According to PBEsol, SrMgGaGe2 in I-4m2 has a min. optical phonon freq. at Γ (imag. as negative) of 85.00 1/cm, a ρph(300 K) in the ab plane of 59.37 micro-ohm cm, a phonon resistivity ρph parallel to c at T = 300 K of 15.62 micro-ohm cm, a λ of 0.564 and an electron MFP at 300 K of 6.158 nm.